Calculated properties

Crystal & Symmetry & System & observed & Functional & Result \\
\hline
RuPt2Al4 & R-3m, rhombohedral & +2% uniaxial strain along [0001], other dimensions held & - & HSE06 & mean density of states in a window of roughly ±0.2 eV centred on E_F 0.205 states/eV per atom; strain energy 5.612 meV atom⁻¹; uniaxial stress (+ tensile, − compressive) 5.771 GPa \\
Ta2Sn & I4/mmm, tetragonal & - & - & HSE12s & mean density of states in a window of roughly ±0.2 eV centred on E_F 0.323 states/eV per atom; ⟨v_F⟩ 6.535 10⁵ m/s \\
TaAu5 & P-62m, hexagonal & - & - & WC & mean density of states in a window of roughly ±0.2 eV centred on E_F 0.382 states/eV per atom \\
TaRh2Al & Fm-3m, cubic & - & - & BLYP & mean density of states in a window of roughly ±0.2 eV centred on E_F 1.135 states/eV per atom; ⟨v_F⟩ 2.393 10⁵ m/s \\
YCo3B2 & P6/mmm, hexagonal & - & - & HSE06 & mean density of states in a window of roughly ±0.2 eV centred on E_F 0.322 states/eV per atom \\
Sn3Si6C & Imm2 & at 1 GPa & - & HSE03 & mean density of states in a window of roughly ±0.2 eV centred on E_F 0.108 states/eV per atom \\
Hf2VCN2 & Cm & on the lattice of Nb2VCN2 & - & r2SCAN & mean density of states in a window of roughly ±0.2 eV centred on E_F 0.641 states/eV per atom; intraband plasma frequency ω_p (isotropic average) 2.757 eV; bulk resistivity × MFP, directional mean 13.70 10⁻¹⁶ Ω m² \\
A15 V3Ge & - & -2.4% uniaxial strain along [110] & - & WC & mean density of states in a window of roughly ±0.2 eV centred on E_F 1.468 states/eV per atom \\
D019 Fe3Ga & P6_3/mmc, hexagonal & +1.6% uniaxial strain along [0001], other dimensions held & unstrained Fe3Ga (Fm-3m): ordered moment 2.18 μB (for Fe, 298 K, site D) & r2SCAN & mean density of states in a window of roughly ±0.2 eV centred on E_F 0.582 states/eV per atom; spin polarization near E_F -33.81 %; largest local spin magnetic moment μ_spin 2.647 μ_B; strain energy 3.074 meV atom⁻¹; uniaxial stress (+ tensile, − compressive) 4.665 GPa \\
Ir2PdAl3 & P4/mmm, tetragonal & on the lattice of Ir2PdGa3 & - & vdW-DF3-opt2 & mean density of states in a window of roughly ±0.2 eV centred on E_F 0.190 states/eV per atom \\
BaCu4As2 & Cmmm & at 5 GPa & - & r2SCAN & mean density of states in a window of roughly ±0.2 eV centred on E_F 0.371 states/eV per atom \\
TaNiSi & P-6m2, hexagonal & - & - & WC & mean density of states in a window of roughly ±0.2 eV centred on E_F 0.519 states/eV per atom; ⟨v_F⟩ 2.552 10⁵ m/s \\
A15 tungsten & - & - & - & HSE06 & mean density of states in a window of roughly ±0.2 eV centred on E_F 0.261 states/eV per atom \\
PdPt2Bi2 & R-3m, rhombohedral & -2% biaxial strain in the (0001) plane & - & r2SCAN & mean density of states in a window of roughly ±0.2 eV centred on E_F 0.414 states/eV per atom; strain energy 8.747 meV atom⁻¹; mean in-plane stress σ_∥ (positive = tensile) -3.103 GPa \\
Hf6CNO & P312, trigonal & -4.5% uniaxial strain along [1-100], other dimensions held & - & vdW-DF-cx & mean density of states in a window of roughly ±0.2 eV centred on E_F 0.671 states/eV per atom \\
ordered TaSi0.5Ge0.5 & Cmmm, orthorhombic & - & - & WC & mean density of states in a window of roughly ±0.2 eV centred on E_F 0.427 states/eV per atom; ⟨v_F⟩ 7.300 10⁵ m/s \\